Calculated properties

formula & system & method & remark & C_Q (e²qQ/h) of ¹⁷O [MHz] & electric-field-gradient (EFG) asymmetry η \\
\hline
InGaZnO$_4$ in the amorphous phase & O atom (bonded to 1 In, 1 Ga and 1 Zn at 1.89 to 2.18 Å), defect-free, quenched sample 5 & r2SCAN & such values missed their lab check; a learned potential made the glass & 3.59 & 0.65 \\